DFT results

PET-OMat-S (machine-learned potential) predicts that InAl2BP4 in R3m has a V/N of 19.8 Å³ per atom.

HSEsol gives monoclinic PtNiNb in C2/c a V/N of 13.9 Å³ per atom.

PET-OMat-S (machine-learned potential) gives rhombohedral MoW3 in R-3m a V/N of 16.1 Å³ per atom.

MACE-MPA-0 (machine-learned potential) gives Sc2MnAgC in P4/mmm (+1.5% uniaxial strain along [001]) a V/N of 16.0 Å³ per atom.